{"compound": "tetragonal Ca₄MgS₅", "space_group": "I4/m, No. 87", "system": "wavelength: 248, thickness: 2000, diameter: 50, bias: 3, gap: HSE06, bands: semilocal", "method": "HSE06, without spin-orbit coupling", "theoretical photodiode band gap [eV]": 3.56}
{"compound": "cubic MnNbTe (331) surface", "space_group": "F-43m, No. 216", "system": "spin polarization neglected", "method": "r2SCAN+rVV10", "remark": "may be polar", "surface energy [J/m²]": 2.10}
{"compound": "Ac4AsS3", "space_group": "I4/mmm", "method": "r²SCAN", "net magnetization [Bohr magnetons per atom]": 0.00}
{"compound": "cubic Ir₂Si", "space_group": "Fm-3m, No. 225", "method": "LDA", "average volume per atom [Å³/atom]": 14.3}
{"compound": "TiNbMn2Co4", "space_group": "P4/mmm", "method": "r²SCAN", "theoretical band gap [eV]": 0.00}
{"compound": "tetragonal Cu₆HgTi₂Se₈", "space_group": "P-4m2, No. 115", "system": "temperature: 300, bands: hse06, carriers: electrons, doping: 19", "method": "r2SCAN's bands fitted to HSE06's (with spin-orbit coupling)", "band-gap energy of the bands employed, from HSE06 with spin-orbit coupling (SOC) [eV]": 1.26}
{"compound": "GaCr(BO3)2", "space_group": "R-3", "method": "r2SCAN+U", "K0 [GPa]": 215}
{"compound": "Sc4Hf2Si6O19N2", "space_group": "C2/m", "method": "r²SCAN", "average volume per atom [Å³/atom]": 11.7}
{"compound": "monoclinic ordered Na₂AlTa₀.₅Nb₀.₅O₅", "space_group": "P2₁, No. 4", "method": "r²SCAN", "net magnetization [Bohr magnetons per atom]": 0.00}
{"compound": "orthorhombic KAgS", "space_group": "Pnma, No. 62", "method": "r2SCAN+rVV10", "crystal density [g/cm^3]": 3.25, "decomposition energy (negative if stable) [meV atom⁻¹]": 18, "energy of cohesion [eV atom⁻¹]": 3.16}
{"compound": "trigonal LuZnAlC₂", "space_group": "P3m1, No. 156", "system": "temperature: 300", "method": "Boltzmann equation in r2SCAN", "mean phonon thermal conductivity at 300 K calculated with the r2SCAN functional [W/mK]": 15.4, "lowest directional κL at 300 K (r2SCAN, phonon BTE) [W/mK]": 13.50, "κL,max/κL,min at 300 K (r2SCAN, BTE)": 1.21, "mean fractional phonon linewidth at T = 300 K from r²SCAN Boltzmann transport calculations [%]": 1.28, "off-diagonal fraction κOD/κL at 300 K (BTE, r2SCAN) [%]": 0.85}
{"compound": "rhombohedral MgGa₂SiN₄", "space_group": "R-3, No. 148", "method": "r²SCAN", "E_f [eV atom⁻¹]": -0.71}
{"compound": "tetragonal HfTi₂VCN₃", "space_group": "P4/mmm, No. 123", "method": "r²SCAN", "average volume per atom [Å³/atom]": 10.1}
{"compound": "B20 PdGa", "method": "r²SCAN", "minimum over directions of the r2SCAN phonon-limited resistivity ρ at 300 K [μΩ cm]": 14.49, "resistivity ratio of the least conductive to the most conductive direction at the r2SCAN level": 1.00, "phonon-limited resistivity at 77 K from the Ziman formula (r2SCAN) [μΩ cm]": 2.57, "temperature coefficient of resistivity (TCR) due to electron-phonon scattering at 300 K, calculated with r2SCAN [% per K]": 0.354, "electron transport lifetime τtr at 300 K (Drude model, r2SCAN) [fs]": 15.4, "intraband plasma energy at the r2SCAN level [eV]": 4.69}
{"compound": "hexagonal Pt₃InAs (0001) surface", "space_group": "P-6m2, No. 187", "method": "r2SCAN+rVV10", "surface energy [J/m²]": 1.20}
{"compound": "rhombohedral ordered LiHf₀.₅Ti₀.₅IrGe₀.₅Si₀.₅", "space_group": "R3m, No. 160", "system": "temperature: 900, bands: hse06, carriers: holes, doping: 19", "method": "AMSET without the carriers' screening of phonons (r2SCAN's bands fitted to HSE06's, with spin-orbit coupling)", "hole mobility at 900 K (AMSET) [cm² V⁻¹ s⁻¹]": 9, "AMSET hole mobility along the second-best axis at 900 K [cm² V⁻¹ s⁻¹]": 9, "Fröhlich scattering fraction for holes in the impurity-free crystal at 900 K [%]": 94, "inverse hole lifetime due to polar phonons in the impurity-free crystal at 900 K [per ps]": 145.8, "hole mobility at p = 10¹⁹ cm⁻³ and 900 K (AMSET) [cm² V⁻¹ s⁻¹]": 9, "electrical conductivity σ computed with AMSET for 10¹⁹ cm⁻³ hole doping at 900 K [S/cm]": 14}
{"compound": "LaGeAsO6", "space_group": "P-6c2", "method": "r²SCAN", "crystal density [g/cm^3]": 5.75, "energy of cohesion [eV atom⁻¹]": 5.39}
{"compound": "BiSbS3", "space_group": "P21/m", "method": "r²SCAN", "crystal density [g/cm^3]": 4.77, "decomposition energy (negative if stable) [meV atom⁻¹]": 29, "energy of cohesion [eV atom⁻¹]": 3.07}
{"compound": "monoclinic La₄Y₂O₉", "space_group": "C2/m, No. 12", "method": "r²SCAN", "K0 [GPa]": 136}
{"compound": "monoclinic CoIrSb₅As", "space_group": "C2/m, No. 12", "method": "r²SCAN", "E_f [eV atom⁻¹]": -0.26}
{"compound": "monoclinic RbLuYSbO₆", "space_group": "C2, No. 5", "method": "r²SCAN", "crystal density [g/cm^3]": 5.75, "decomposition energy (negative if stable) [meV atom⁻¹]": 58, "energy of cohesion [eV atom⁻¹]": 5.65}
{"compound": "monoclinic TeSeO₄", "space_group": "C2, No. 5", "method": "HSE06", "theoretical min. direct gap [eV]": 5.14, "theoretical Eg^SOC [eV]": 4.30, "crystal density [g/cm^3]": 4.94, "decomposition energy (negative if stable) [meV atom⁻¹]": 77, "experiment": "TeSeO4 (Cc): density = 4.927 g/cm³ (X-ray diffraction)"}
{"compound": "rhombohedral ordered Ga₀.₅Al₀.₅Te", "space_group": "R3m, No. 160", "method": "HSE06+D3", "E_f [eV atom⁻¹]": -0.40}
{"compound": "monoclinic PaUTi", "space_group": "C2/m, No. 12", "method": "r²SCAN", "K0 [GPa]": 100}